Computed values

grain boundary diffusion of Mo along the Σ5 (210)[001] symmetric tilt grain boundary in fcc Rh was studied in RPBE (remark: the same calculation in r2SCAN missed its lab check), where its substitutional molybdenum energy relative to the most stable molybdenum state there equals 0.00 eV, its energy difference between the substitutional Mo–vacancy pair on Rh sites and the most stable state of Mo there equals 0.97 eV and its relative energy of the Mo interstitial or interstitialcy, referenced to the most stable Mo state there equals 1.05 eV.